First-principles data

According to r²SCAN+rVV10, GaF3·3H2O (R3m, no. 160) has a VB1–VB2 splitting of 0.00 eV.
At the r²SCAN shifted to the HSE06 gap level, potassium palladium fluoride (KPdF3) (Pm-3m, no. 221) shows a photon energy at which the direct absorption coefficient reaches 10 μm⁻¹ of 4.04 eV, an absorption coefficient at 589 nm from direct transitions of 0.00 per μm and a maximum theoretical PV efficiency for a 0.5-micrometer-thick absorber (direct absorption only) of 0.0 %.